{"compound": "AcPd5P3", "space_group": "Cmcm", "method": "DFT (r2SCAN)", "cell volume per atom [A^3/atom]": 17.2}
{"compound": "HgPdF6", "space_group": "R-3", "method": "r²SCAN+rVV10", "formation energy [eV atom⁻¹]": -1.56}
{"compound": "Ag2Cd5In4Se12", "space_group": "I222", "method": "r²SCAN+rVV10", "electron density-of-states effective mass [m_0]": 0.10, "lightest principal electron mass [m_0]": 0.11, "heaviest principal electron mass [m_0]": 0.11, "energy separation to the next conduction band at the CBM [eV]": 2.00, "DOS effective mass m_d* for holes [m_0]": 2.16, "effective hole mass m_h* along the direction of smallest mass [m_0]": 0.96}
{"compound": "BiPd₂Rb₂Tl", "space_group": "Pm", "method": "DFT (PBEsol)", "ρ_calc [g/cm³]": 6.93, "Fermi-level density of states [per eV per atom]": 0.26}
{"compound": "ordered SnI₁.₅Br₀.₅", "space_group": "R3̄m", "method": "r²SCAN+rVV10", "ρ_calc [g/cm³]": 4.89, "signed distance to the hull of all other phases (positive above) [meV/atom]": 26, "cohesion energy [eV atom⁻¹]": 2.71}
{"compound": "YbCuSiH", "space_group": "P4/nmm", "method": "DFT (PBE)", "ρ_calc [g/cm³]": 7.92, "signed distance to the hull of all other phases (positive above) [meV/atom]": 53, "cohesion energy [eV atom⁻¹]": 3.48, "Fermi-level density of states [per eV per atom]": 0.60}
{"compound": "BiS₂Tl", "space_group": "R3m", "method": "optB86b-vdW", "magnetic moment per atom [μB per atom]": 0.00}
{"compound": "GaMg₂Ni", "space_group": "Fm3̄m", "method": "DFT (PBEsol)", "formation energy [eV atom⁻¹]": -0.10}
{"compound": "AlHgS₂", "space_group": "C2/m", "method": "DD-RSH-CAM with spin-orbit coupling", "calculated energy gap [eV]": 3.36}
{"compound": "ClPZn₂", "space_group": "Pna2₁", "method": "DFT (r2SCAN)", "clamped-ion permittivity ε_∞ computed with the r2SCAN functional": 5.44}
{"compound": "InPb₂Yb₂", "space_group": "Cmmm", "method": "DFT (r2SCAN)", "magnetic moment per atom [μB per atom]": 0.00}
{"compound": "ordered Zr₀.₅Ti₀.₅Te₂", "space_group": "P2/m", "method": "r²SCAN+rVV10, for the best-conducting or the mean polarisation", "remark": "above a zero of ε1 at 0.49 eV that is too damped to count", "lowest plasmon energy (best-conducting or mean polarization) [eV]": 17.46}
{"compound": "AgC₄N₃", "space_group": "Fdd2", "method": "DFT (r2SCAN)", "magnetic moment per atom [μB per atom]": 0.00}
{"compound": "Al₇CoLi₃Ni₃", "space_group": "R3m", "method": "DFT (r2SCAN)", "ρ_calc [g/cm³]": 4.31, "signed distance to the hull of all other phases (positive above) [meV/atom]": 16, "cohesion energy [eV atom⁻¹]": 3.94, "Fermi-level density of states [per eV per atom]": 0.32}
{"compound": "monoclinic MoO₂", "space_group": "P2₁/c", "system": "wavelength: 633, thickness: 200", "method": "DFT (PBEsol)", "minimum plasma frequency over polarization directions [eV]": 2.00, "principal plasma energy ratio ħω_p,mid/ħω_p,max": 0.98, "R(633 nm) [%]": 39, "plasmonic quality factor −ε_1/ε_2 at 633 nm": 0.07, "L*": 56, "redness (a*)": 17}
{"compound": "Al₂MgPd₂", "space_group": "P3̄m1", "method": "DFT (r2SCAN)", "total solar absorptance of a smooth, flat surface [%]": 33, "plasmonic quality factor −ε_1/ε_2 at 633 nm": 0.75, "R(633 nm) [%]": 64, "visible light transmittance of a film 10 nm thick [%]": 47}